Li<sub>3</sub>OsO<sub>4</sub> in P2/c was studied in DFT-r2SCAN, where its Os 5d orbital occupancy per atom equals 5.3, its occupied Os 5d band centre relative to the VBM equals -4.41 eV, its O 2p orbital occupancy per atom equals 5.1 and its occupied O 2p band centre relative to the VBM equals -3.83 eV.
Within GW (G₀W₀@r2SCAN), InAsSe in Pnma is found to have a calculated E<sub>g</sub> of 1.44 eV.
Au<sub>2</sub>SnBi in R-3m was studied in DFT-r2SCAN, where its unscreened Drude plasma frequency ħω_p equals 8.55 eV, its smallest principal Drude plasma energy ħω_p equals 8.07 eV, its ħω of the lowest plasmon equals 9.78 eV, its plasmonic quality factor −ε<sub>1</sub>/ε<sub>2</sub> at 633 nm equals 1.2, its total solar absorptance of an opaque surface equals 15 % and its luminous transmittance T<sub>lum</sub> for a 10 nm thin film equals 15 %.
Within DFT-r2SCAN, Y2Fe5B4 in Fmmm is found to have an electric field gradient (EFG) V<sub>zz</sub> at yttrium nuclei of -8.37 ×10²¹ V/m², a η<sub>Q</sub>(Y) of 0.55, an electric field gradient (EFG) V<sub>zz</sub> at boron nuclei of 0.81 ×10²¹ V/m², a η<sub>Q</sub>(B) of 0.35, a modulus of the boron nuclear quadrupole coupling e²Qq/h of 0.797 MHz and a max. NQR freq. (B) of 0.407 MHz.